DFT results

r2SCAN predicts that a Si vacancy near the interface of pseudomorphic Si on Si0.75Ge0.25(001) (2.1 Å from the interface 1 plane, in Si0.75Ge0.25, coordinated to 4 Si) (remark: one site in one model; a nearby site is lower; a lower state of another sort isn't counted; the same calculation in HSE06 missed its lab check) has an ε(0/-1) − E_VBM, Si0.75Ge0.25 of 0.31 eV and an ε(-1/-2) − E_VBM, Si0.75Ge0.25 of 0.40 eV.
HSE06 predicts that an ordinary Si-Si bond close to the interface of SiO2 with Si0.75Ge0.25(001) coherently strained to Si (depth in Si0.75Ge0.25 = 1.5 Å, relative to interface 1) (remark: one site in one model; one charge is only metastable; this method missed its lab check) has an ε(+2/0) − E_VBM, Si0.75Ge0.25 of -0.84 eV.